First-principles data

Calculations on a (0 1 0) slab of RbHgSbSe3 [P2_1/c, monoclinic] (terminated by Rb (out of RbSe) over a half-occupied layer of Hg, Se (out of RbSe) and 2 Se, from the bulk band edges) with r2SCAN+rVV10 yield an IP of 3.9 eV. Calculations on a (1 0 1) slab of Ba3Ti2S7 [I4/mmm, tetragonal] (terminated by a half-occupied layer of Ba over S, from the bulk band edges) with r2SCAN yield an IP of 4.3 eV.